First-principles data

* α-cristobalite SiO2(101) with 2.4 OSiMe3 and 2.4 OH per nm², O atom (in a molecule with no bond to the surface; bonded to H and C; accepting an H bond from O, donating an H bond to O) of intact adsorbed BuOH, coverage 0.61 per nm²: HSE06 ΔSCF on r²SCAN+rVV10 geometries (remark: not checked against measurements; one of several forms of this termination) core-level O 1s binding-energy shift (relative to O bonded to H and C in gaseous BuOH) -1.19 eV
* amorphous In-Ga-Zn oxide (In:Ga:Zn = 2:3:1), O atom (neighbours In at 2.04 Å (which has 5 O), In at 2.10 Å (6 O), In at 2.34 Å (4 O); 1.99 Å from the defect) at an O vacancy holding one H (charge -1; as H on metal; the missing O was bonded to 3 In and 1 Ga; nearest metals Ga at 2.0 Å, In at 2.3 Å, In at 2.3 Å, In at 2.4 Å and Ga at 2.8 Å): HSE06 ΔSCF on r²SCAN geometries (remark: not checked against measurements; a learned potential made the glass; it may ionize in a larger cell; metals trap two of the electrons, and in HSE06 such forms are almost never as stable as charge +1; includes a lasting rearrangement of the glass; without the cell's charged background, about 0.2 eV higher per unit of positive charge) O 1s BE shift vs. mean O BE of the defect-free film -1.24 eV
* amorphous GeS2, reaction Ge-S + NH3 → Ge-NH2 + H-S of one molecule with one Ge-S bond, at one 2.15 Å bond picked for a low transition state, with the attacked Ge bonded to 3 S, and the leaving S to 2 Ge at an angle of 105° to the bond: r²SCAN+rVV10 (remark: this method missed its lab check on reaction energies; a learned potential made the glass; other bonds change too; includes a settling of the glass itself) reaction energy relative to the gas-phase molecule and the pristine glass (negative = exothermic) -0.91 eV
* HfZrO4 in Pc, Ga on Hf's site next to Sc on Hf's site, polar orthorhombic phase, Hf and Zr in alternate (001) planes, charge -1, spin 1/2, about C1 symmetry, nucleus: Hf with 7 O at 2.03 to 2.31 Å, 4.7 Å from the atom with the most spin: r²SCAN on HSE06 geometries (remark: this charge is never the stable one; the isotropic part lacks core polarization) A_iso(¹⁷⁷Hf) 4.19 MHz, axial part (A∥ − A_iso)/2 of the ¹⁷⁷Hf hyperfine tensor 1.05 MHz
* magnesium aluminate spinel in Fd3̄m, point defect Auᵢ: r²SCAN with HSE06 band edges (remark: a lower state may be missing) zero-phonon line for hole capture in charge state -1 5.03 eV, relaxation energy E_rel (hole capture, initial charge -1) 1.35 eV, ⟨ħω⟩ (h⁺ capture, initial q = -1) 70 meV, classical barrier for nonradiative hole capture in charge state -1 2.51 eV, PL band width W(300 K) for hole capture by the -1 state 0.77 eV
* a-GaZnO (Ga:Zn = 5:1), O atom (bonded to 3 Ga; 3.27 Å from the defect) at interstitial H (charge -1; as H on metal; nearest metals Zn at 1.7 Å, Ga at 1.7 Å, Ga at 2.6 Å, Ga at 2.6 Å and Ga at 3.3 Å): DFT (r2SCAN) (remark: such values missed their lab check; a learned potential made the glass; usually not the lowest form at this charge) ¹⁷O QCC (C_Q) 5.66 MHz, η (EFG) 0.17
* Ge(111), with one H on each top Ge atom, etch step (*Ge)SiBr3 + HF(g) + H2O(g) → *GeH + H2O(g) + SiBr3F(g) (HF breaking the last Si-Ge back bond, with H2O as the proton's relay), 1.25 nm² cell: r²SCAN+rVV10 (remark: the saddle covers only a later part of the step) zero-point vibrational energy (ZPVE) correction to the barrier height from the adsorbed state -0.01 eV, vibrational zero-point correction to the saddle-point energy relative to the infinitely separated reactants 0.14 eV
* bare Ru(0001), Al atom (bonded to 3 Ru of the surface) of the adsorbed product of the step AlMe2* → AlMe* + Me* (earlier: AlMe3 monomer dissociates at its bond to Me), coverage 0.99 per nm²: r²SCAN+rVV10 (remark: one Me had left the Al atom beforehand, which the equation doesn't show; the product may have lower forms) d_min(Al_ads–Ru_surf) 2.44 Å, d_max(Al–Ru_surf) 2.47 Å, height along the surface normal, measured from the adsorbate-free slab's topmost heavy atom 1.9 Å